Simulation summary

Crystal & Space group & Functional & Bulk modulus [GPa] \\
\hline
Ag2GaAlSe4 & I-4 & r2SCAN & 58 \\
SbS & P21/c & r²SCAN+rVV10 & 13 \\